Calculated properties

O vacancy near the nitrided SiO₂/Si(110) interface, distance to interface 1 = 3.4 Å, in a-SiO₂, Si coordination number 2 by DFT-r2SCAN (remark: one site in one model; one charge is only metastable; the same calculation in HSE06 missed its lab check) => Fermi energy relative to the Si VBM at which charge states +2 and +1 are equally stable -0.28 eV, Fermi energy relative to the Si VBM at which charge states +2 and 0 are equally stable -1.03 eV, Fermi energy relative to the Si VBM at which charge states +1 and 0 are equally stable -1.78 eV
α-Al2O3 (space group R-3c), C on Al's site next to Mg on Al's site, charge -1, C1 symmetry, local vibrational mode: the highest of 2, mainly a stretch of O-C by HSE06 at r2SCAN's lattice (remark: its lab check passed, but had no case like this) => harmonic vibrational frequency 1181 cm⁻¹
the reaction Ru(C6H6)(chd)* → Ru(C6H6)* + chd* on Al-terminated RuAl(100) precovered with 22.3 Ru per nm², 1.61 nm² cell, chd: 1,3-cyclohexadiene by optB88-vdW//rev-vdW-DF2 (remark: the same calculation in rev-vdW-DF2 missed its lab check on clean surfaces' barriers; the surface itself rearranges; an adsorbate's ring lies on the surface, and has nearly left its metal; it may split as it lands; the search may have missed a lower arrangement of the layer; no saddle, and the path may rise further) => activation energy along the proposed path, from the adsorbed reactant 1.66 eV
(101) face of α-cristobalite (SiO₂) bearing 4.9 single silanols (≡Si–OH) per square nanometre, reaction O-Y(MeCp)2* + H2O → O-Y(MeCp)(OH)* + MeCpH (co-reactant's ligand exchange; following O-H* + Y(MeCp)3 → O-Y(MeCp)2* + MeCpH; the grafted Y is bonded to one O and one OH of the surface), 1.63 nm² surface cell by r2SCAN+rVV10 => zero-point energy correction to the activation barrier from the adsorbed state -0.14 eV, ZPE(TS) − ZPE(separated reactants) -0.05 eV, vibrational zero-point energy of the separated products relative to the separated reactants 0.00 eV
bare (111)-oriented Rh, band of the skeletal bend at C bonded to Ni and O (mixed with the skeletal bend at Ni bonded to three C and three Rh; 2 modes per cell) at the reacting site after the step Ni(CO)4 → Ni(CO)3* + CO*, 1.0 nm² supercell by rev-vdW-DF2 (remark: such values missed their lab check in r2SCAN+rVV10; the product may have lower forms) => intensity-weighted band centre (harmonic) 394 cm⁻¹
first-order saddle point on the gas-phase protolysis pathway from Mo(OH)F₅ + H₂O to Mo(OH)₂F₄ + HF, singlet pathway by ωB97X-D3(BJ) => Mo-F distance (breaking bond) 2.23 Å, Mayer bond order of the scissile molybdenum–fluorine bond 0.45, H-O distance (breaking bond) 1.26 Å, Mayer bond order of the scissile hydrogen–oxygen bond 0.38, forming Mo–O bond length 2.05 Å, forming-bond Mo-O Mayer BO 0.79
4H-carborundum, B_C–Ga_Si pair, polytype: 4H, defect charge: -1, total spin: 1/2, Si site: hexagonal, C site: quasi-cubic, approx. defect point group: Cs by PBEsol on HSE06 geometries => total spin population on the B atoms 0.36 electrons, total spin population on the C atoms 0.39 electrons, total spin population on the Ga atoms 0.13 electrons, total spin population on the Si atoms 0.12 electrons
amorphous 3:1:2 indium-gallium-zinc oxide, Zn atom (bonded to 4 O; to 5 O without the defect; 2.60 Å from the defect) at an O vacancy holding two H (charge 0; as two H on metals; the missing O was bonded to 4 In; nearest metals In at 2.1 Å, In at 2.2 Å, In at 2.5 Å, In at 2.5 Å and Ga at 3.6 Å) by HSE06 on r2SCAN geometries (remark: such values missed their lab check; a learned potential made the glass) => ⁶⁷Zn quadrupole coupling constant (C_Q) -25.8 MHz
A-type lanthanum(III) oxide, Cr_La, total magnetic moment 3 μB for q = 0 and 4 μB for q = -1 by HISS (remark: this method missed its lab check) => acceptor level (0/−) above Ev 3.35 eV, acceptor level (0/−) below Ec 2.54 eV
anatase (titanium(IV) oxide), F_O–N_O pair, charge +1, spin 1/2, about Cs symmetry, nucleus: F with 3 Ti at 2.05 to 2.26 Å, part of the defect, 2.54 Å from the atom with the most spin by DFT-HSE06 (remark: this charge is never the stable one) => local spin population from Voronoi analysis 0.002 electrons, site-projected net spin of p character (PAW sphere) 0.002 electrons
non-crystalline HfO₂ layer over a non-crystalline Al₂O₃ underlayer, O atom (bonded to 2 Hf at 1.93 to 1.96 Å with an angle of 151°; 4.8 Å from the defect's centre; 4.7 Å into the amorphous HfO2 from the interface) at an O vacancy (charge 0; 0.5 Å into the amorphous HfO2 from the interface) in a stack by HSE06 ΔSCF (remark: atoms' shifts narrowly missed their lab check; one small model of the interface) => O 1s core-level shift relative to the same atom in the defect-free structure 0.16 eV
first intermediate in the aqueous cleavage of the Si-O bond of Si(OH)3-OB(OH)3⁻ (a cluster model of borosilicate glass) by HF2⁻ with NH4⁺, 3 further explicit waters, etchant at 1 mol/L, its parts already together, associative path; at this point: adduct by ωB97M-V/SMD//B3LYP-D4 => WBI of the Si–O bond to the leaving group 0.70, IAO-derived charge of the silicon center 1.89 e, IAO-derived partial atomic charge on the O being displaced -0.91 e, bond order (Wiberg) of the new Si–F linkage 0.42
BaF₂ (111) surface, reaction Ba(py)* + pyridine(g) → Ba(py)2* (py = pyridine) at a top Ba atom (originally bonded to 7 F), surface unit cell of 1.48 nm² by RPBE//r2SCAN+rVV10 (remark: not checked against measurements; a state may be metastable) => ΔE of ligand uptake 0.28 eV
amorphous 1:4:1 indium-gallium-zinc oxide, Ga atom (bonded to 4 O; 3.52 Å from the defect) at an O vacancy holding one H (charge +1; as H on metal; the missing O was bonded to 1 In, 1 Ga and 1 Zn; nearest metals Ga at 2.1 Å, Zn at 2.1 Å, In at 2.7 Å, Ga at 2.7 Å and Zn at 3.1 Å) by HSE06 on r2SCAN geometries (remark: such values missed their lab check; a learned potential made the glass) => C_Q(⁷¹Ga) -18.1 MHz
first intermediate in the aqueous cleavage of the Si-Si bond of SiH(OSiH3)(SiH3)-SiH3 (a cluster model of silicon's native oxide) by HF2⁻ with NH4⁺, 3 further explicit waters, etchant at 1 mol/L, its parts already together, associative path; at this point: adduct by B3LYP-D4/C-PCM => Si-Si bond distance (bond to the leaving group) 2.341 Å, internuclear separation R(Si–F) of the new bond 2.289 Å, new bond–leaving group bond angle 77 degrees
gas-phase dissociative electron attachment e⁻ + PtMe3(NH2) → PtMe3 + NH2⁻ by r2SCAN-D4//ωB97X-D3(BJ) (remark: not checked against measurements) => thermochemical threshold at 0 K 1.93 eV
perovskite BaTiO3 with 1 In for Ti and 1 Nb for Ti in 8 formula units, lowest arrangement found, stress-free, space group Cm by DFT-PBEsol (remark: not checked against measurements) => lowest non-acoustic phonon frequency at the gamma point (40-atom cell, LO-TO splitting omitted) 90 cm⁻¹, maximum optical phonon frequency at Γ (40-atom cell, LO–TO splitting neglected) 802 cm⁻¹
H₂O adsorbed on the Si/Ti-terminated Ti₅Si₃(0001) surface by rev-vdW-DF2 (remark: this method missed its lab check on binding energies; the program warned about an electronic state) => ΔG of adsorption at 200 °C and a pressure of 10 Pa, harmonic adsorbate model 0.19 eV, ΔG of adsorption at 300 °C and a pressure of 10 Pa, harmonic adsorbate model 0.40 eV, ΔG of adsorption at 400 °C and a pressure of 10 Pa, harmonic adsorbate model 0.61 eV
gaseous OBr2, name: oxygen dibromide by binary-encounter-Bethe (BEB) theory on G0W0 levels//ωB97X-D3(BJ) (remark: not checked against measurements) => total EI cross section (100 eV) 9.32 Å², total EI cross section (200 eV) 7.26 Å², total EI cross section (500 eV) 4.20 Å², total EI cross section (1000 eV) 2.53 Å²
CH₃CH(CH₃)OH* dissociation into CH₃CH(CH₃)O* + H* on the Mo(110) surface at an acac coverage of 2.3 nm⁻², 1.75 nm² cell, acac: acetylacetonate by optB88-vdW//rev-vdW-DF2 (remark: the same calculation in rev-vdW-DF2 missed its lab check on clean surfaces' barriers; the layer has a lower arrangement that the search missed) => intrinsic activation energy of the surface step, from the adsorbed reactant 0.18 eV
P63mc AlN containing 3.0×10²¹ cm⁻³ of Se_N substitutional defects (6.25% of N sites), periodic dopants in charge state q = 0, undoped lattice parameters from r2SCAN, w/o SOC by DFT-r2SCAN (remark: not checked against measurements; the structure may be peculiar to so small a cell) => mag. moment/dopant 1 Bohr magnetons, local magnetization on Se 0.00 Bohr magnetons, magnetic moment on the atoms neighboring Se 0.23 Bohr magnetons
hydroxylated m-HfO₂(1̄11) with terminal and bridging OH coverages of 2.3 and 2.3 nm⁻², surface O atom (bonded to H and Hf, and to Cr of the adsorbate; accepting an H bond from O; 0.1 Å above the adsorbate-free surface's top heavy atom) beside the adsorbed product of the step Cr(CO)6 → Cr(CO)5* + CO, adsorption density 0.76 nm⁻² by r2SCAN+rVV10 (remark: the product may have lower forms) => d(O–H) 0.97 Å, d(O–Hf) 2.15 Å, substrate–adsorbate bond distance d(O–Cr) 2.17 Å, hydrogen-bond distance to the H of the donor O–H group 1.91 Å
thermal ALD of Co on Co(0001) from Co(CH2CHCH2)(CO)3, then NH3, doses: 10 Pa for 2 s then 100 Pa for 10 s, with 5 s purges by a mean-field microkinetic model on r2SCAN+rVV10//rev-vdW-DF2 (worse than guessing on published processes) (remark: this model missed its lab check; the model has no sink for the precursor's carbon, so any that stays limits growth; saturation is unsure, as dense layers rebuild the surface; no growth of Co, with solid C favoured; that may be false, as this functional puts deposition too far uphill) => net growth per cycle (GPC) of Co at 100 °C 0.00 atoms/nm²
the aqueous reaction HF + W(O)2(OH)(NHW(O)2(OH)) → W(O)2(OH)(NH2) + W(O)2F(OH), undissociated molecules at 1 mol/L in pure water, no explicit solvent by DLPNO-CCSD(T)/CBS//B3LYP-D4 plus ωB97M-V/SMD solvation (remark: checked against only a few measurements; the continuum hydrates HF too weakly) => free-energy change ΔG from reactants to products at 25 °C -66.0 kJ/mol